First-principles data

Formula	Symmetry	System	Functional	Remark	Result
OH-terminated a-SiO2, 4.1 OH/nm²	-	etch step (*O)2SiF2 + HF(g) + NH3(g) → (*O)SiF3 + *OH + NH3(g) (HF breaking the Si-O back bond, with NH3 as the proton's relay; once the site has reacted with 1 HF), 1.45 nm² cell, Si site starting with 1.57 and 1.57 Å bonds to F and 1.61 and 1.61 Å bonds to O	ωB97M-V//r2SCAN+rVV10	r2SCAN+rVV10 missed its lab check on barriers; a better way to the gas may need less; one patch of a glass that a learned potential made; one site of one small amorphous model; the surface is metastable, as it has a lower form	maximum energy climb along the path through desorption, from any state to a later one 1.11 eV
Cl-terminated Ge(001)-(2×1) except at the reaction site	-	reaction AsH2C(CH3)3(g) → AsHC(CH3)3* + H* (dissociative adsorption) at the two atoms of one dimer (bare Ge and bare Ge), cell cross-section 2.56 nm² parallel to the surface	HSE06-D3(BJ)//r2SCAN+rVV10	r2SCAN+rVV10 missed its lab check on barriers	E_a from the adsorbed state 1.13 eV; transition state energy with respect to the isolated reactants -0.99 eV; activation energy of the reverse reaction 1.08 eV
fluorine substituting for oxygen in amorphous indium gallium zinc oxide (In:Ga:Zn = 4:1:1)	-	O site, first-shell In at 2.12, 2.15, 2.17 and 2.20 Å in the undefected cell	HISS	a learned potential made the glass; not checked against measurements; one site in one model	Fermi level, counted upwards from the conduction band minimum, at which the ion takes two electrons and parts into a neutral O vacancy and a distant ion (charge +1) 0.74 eV
TiSi2	Cmcm	Ta atom occupying a Si lattice site, most stable of the symmetry-inequivalent sites	RPBE on r2SCAN geometries	not checked against measurements	dissolution energy of Ta with elemental bulk Ta and Si as reference states 1.13 eV
monoclinic Ga2O3	-	Mg–C defect pair (Mg_Ga–C_O), charge 0, spin 1/2, on the O site with 3 Ga at a mean 1.91 Å and the Ga site with 6 O at a mean 2.00 Å, about C1 symmetry, nucleus: O with 3 Ga at 1.82 to 2.00 Å, 2.74 Å from the atom with the most spin	HSE06 hybrid DFT	-	site-projected net spin of p character (PAW sphere) 0.020 electrons
a-In-Ga-O (cation ratio In:Ga = 1:1)	-	Ga atom (bonded to 4 O; 3.63 Å from the defect) at an O vacancy holding one H (charge +1; as H on metal; the missing O was bonded to 3 In and 1 Ga; nearest metals Ga at 1.9 Å, In at 2.3 Å, In at 2.6 Å, In at 2.7 Å and Ga at 3.6 Å)	LAK on r2SCAN geometries	such values missed their lab check; a learned potential made the glass	nuclear quadrupole coupling constant C_Q of ⁷¹Ga 12.3 MHz
MgZn3Se4	P-43m	Nb atom occupying a Zn lattice site, atomically ordered alloy	HSE06 hybrid DFT	-	lowest stable charge state q 0.00 e
C-type Y2O3	-	H–vacancy defect pair (H_i–V_O), net charge +1 e	r2SCAN meta-GGA	the H fills the vacancy	mean Bader charge per atom for 3 O atoms lying 3.5 Å from the defect center -1.47 e; mean Bader charge per atom for 2 O atoms lying 3.7 Å from the defect center -1.46 e; Bader charge of one O atom 4.6 Å from the defect center -1.45 e
pristine (0001) facet of Co	-	ordered monolayer of the alcohol C10H5F17O (R-OH → RO* + ½ H2, R = 1H,1H,2H,2H-perfluorodecyl), coverage 3.17 molecules nm⁻², 1 per surface cell	r2SCAN+rVV10 on rev-vdW-DF2 geometries	not checked against measurements	reaction energy per molecule relative to the uncoated surface and gas-phase molecules (negative = favorable) -1.73 eV; work function of the bare surface 5.11 eV
amorphous InGaZnO_x (In/Ga/Zn molar ratio 3/2/1)	-	O atom (bonded to 1 In, 2 Ga and 1 Zn; 2.81 Å from the defect) at interstitial H (charge -1; as H on metal; nearest metals In at 1.8 Å, Zn at 2.1 Å, Ga at 2.7 Å, Zn at 3.1 Å and Ga at 3.5 Å)	r2SCAN meta-GGA	not checked against measurements; a learned potential made the glass; usually not the lowest form at this charge; without the cell's charged background, about 0.2 eV higher per unit of positive charge; with the core hole its sign may differ	O 1s binding energy shift without final-state effects, relative to the O average in the defect-free film 0.59 eV; O 1s binding energy shift without final-state effects, relative to the same atom in the absence of the defect -0.05 eV
HfC	Fm-3m	Ag diffusion by exchange with a vacancy, Hf-site substitutional–vacancy pair, vacancy also on the Hf site	r2SCAN meta-GGA	-	QTAIM (Bader) net atomic charge of Ag at the saddle point 0.12 e; Ag magnetic moment at the saddle point 0 Bohr magnetons; relaxation volume at the saddle point 9.5 Å^3; minimum Ag-C distance at the transition state 2.06 Å
short-circuited TiN(111)/Hf0.5Zr0.5O2(001)/TiN(111) capacitor with a polar Pca2_1 film and Ti-terminated electrodes	-	8 cation planes thick, ordered alloy, rock-salt TiN strained to fit the film, abrupt single-domain model, polarization counted from cubic fluorite, with 1/2 O added and 1/2 H added for each outermost cation at its top interface	RPBE on r2SCAN+rVV10 geometries	not checked against measurements; such voltages were far off in lab checks, mostly with the wrong sign	built-in bias from the top-minus-bottom electron barrier difference at zero electric displacement 0.25 V
Si(100)-2×1 fully covered by F-Si-Si-F dimers	-	one impact of a neutral 25 eV Xe atom, along the normal, straight-in line passing 1.31 Å from Si (z = −2.5 Å) and 0.63 Å from Si (z = −3.9 Å), z from the top, slab at 0 K, depth convention positive below the host's highest atom	r2SCAN molecular dynamics	one trajectory, not a mean	depth of the incident particle at 675.1 fs 1.81 Å
rutile GeO2	P42/mnm	As on Ge's site, charge 0, spin 1/2, about D2h symmetry, nucleus: Ge with 6 O at 1.87 to 1.92 Å, 2.9 Å from the atom with the most spin, mean of 2 alike	DD-PBE0 on HSE06 geometries	this charge is never the stable one; the isotropic part lacks core polarization	isotropic ⁷³Ge hyperfine constant -18.7 MHz; ⁷³Ge axial hyperfine parameter b (defined by A∥ = a + 2b) 0.03 MHz
Mn substituting for Cu at the Σ5 (310)[001] symmetric tilt grain boundary in fcc Cu	-	one Mn atom per 0.20 nm² of boundary, pulled along its normal at 0 K with the lateral lattice held, 40-site bicrystal 3.6 Å across at its narrowest with boundaries 12 Å apart	r2SCAN meta-GGA	-	largest atomic magnetic moment (at the highest normal stress) 4.3 μB
HfO2/SiO2 (IL)/Si(001)	-	Hf atom (bonded to 5 O at 1.89 to 2.20 Å; 2.8 Å into the amorphous HfO2 from the SiO2/HfO2 interface nearest the channel's lower face) in a stack	PBEsol ΔSCF on HSE06 geometries	atoms' shifts narrowly missed their lab check; one small model of the interface; a final state kept from drawing electrons into an empty level; the frozen core made Hf's shifts 21% too large in test molecules	hafnium 4f binding energy minus its average over the interior of the amorphous HfO2 layer -0.05 eV; Hf 4f binding-energy shift in the initial-state approximation, referenced to the mean line inside the amorphous HfO2 layer -0.18 eV; total minus initial-state Hf 4f core-level shift (both relative to the mean line inside the amorphous HfO2) 0.13 eV
HfZrO4	Pc	vacancy–Sc defect pair (V_O–Sc_Hf), O site, 2 Hf + 1 Zr neighbours at a mean 2.11 Å, net moment 1 μB at charge 0 and 0 μB at charge -1, metastable form at charge -1	HISS	-	mass-weighted atomic displacement between the relaxed 0 and -1 charge states 2.39 amu^½ Å; largest atomic displacement between the 0 and -1 charge states 0.13 Å
zincblende GaAs	F-43m	Ti atom occupying a Ga lattice site, charge -1, spin 1, about Td symmetry, nucleus: As with 4 Ga at 2.44 to 2.45 Å, 6.21 Å from the atom with the most spin, mean of 12 alike	DD-PBE0 on HSE06 geometries	-	eQV_zz/h at the ⁷⁵As nucleus -8.92 MHz; Voronoi spin population of the atom 0.003 electrons
(001) SnF4	-	reaction Sn(NMe3)* + 4 F* → Sn vacancy + SnF4(NMe3)(g) at a top Sn atom (originally bonded to 6 F), simulation cell with a 1.65 nm² cross-section parallel to the surface	RPBE//r2SCAN+rVV10	not checked against measurements	E_des of the etch product 1.50 eV
bare Al(111)	-	ordered monolayer of the alcohol C10H5F17O (R-OH → RO* + ½ H2, R = 1H,1H,2H,2H-perfluorodecyl), 2.42 molecules per nm², 1 per cell	optB88-vdW on rev-vdW-DF2 geometries	not checked against measurements; noisy by about 0.05 eV	work function of the bare surface 4.21 eV
Hf-on-Si substitution near the interface between an orthorhombic Hf0.5Zr0.5O2(100) overlayer and amorphous SiO2	-	layer: amorphous SiO2, distance from interface 2: 1.2 Å, bonded atoms: 4 O	HSE06 hybrid DFT	one site in one model; a metastable level; its rebonding leaves an atom further out short of a bond; this method missed its lab check	trap energy above the o-Hf0.5Zr0.5O2 valence band maximum, +1/0 transition 0.84 eV; (+1/0) CTL below the CBM of orthorhombic Hf0.5Zr0.5O2 4.73 eV; thermodynamic transition level ε(+1/0) relative to the valence band maximum of amorphous SiO2 1.32 eV; trap depth below the conduction band of amorphous SiO2, +1/0 transition 6.15 eV
the reaction CCHCH2CHC* + O* → CCHCHCHC* + OH* on Pt(111)	-	-	harmonic transition-state theory on r2SCAN+rVV10//rev-vdW-DF2	the same calculation in rev-vdW-DF2 missed its lab check on barriers; may include the slab's own magnetism	log10 of the forward rate coefficient in s⁻¹ per surface site at 200 °C, for unit coverages of the reactants -3.5; log10 of the forward rate coefficient in s⁻¹ per surface site at 300 °C, for unit coverages of the reactants -0.6; log10 of the forward rate coefficient in s⁻¹ per surface site at 400 °C, for unit coverages of the reactants 1.5; log10 of the backward rate constant in site⁻¹ s⁻¹ at 300 °C and unit coverages 1.2
a-In-Zn-O (cation ratio In:Zn = 2:1)	-	O atom (bonded to 2 In and 2 Zn; 2.94 Å from the defect) at an O vacancy holding two H (charge 0; as two H on metals; the missing O was bonded to 3 In and 1 Zn; nearest metals In at 2.0 Å, In at 2.1 Å, In at 2.4 Å, Zn at 2.7 Å and In at 3.3 Å)	HSE06 on r2SCAN geometries	such values missed their lab check; a learned potential made the glass	nuclear quadrupole coupling constant C_Q of ¹⁷O -3.22 MHz
fcc Au Σ11 (113)[1-10] symmetric tilt grain boundary containing H solute	-	most stable site, solute coverage of 1 atom per 0.71 nm²	r2SCAN meta-GGA	-	distance from the H solute to the nearest Au atom 1.80 Å; H solute charge from Bader analysis -0.03 e; Voronoi atomic volume of segregated H 12.5 Å^3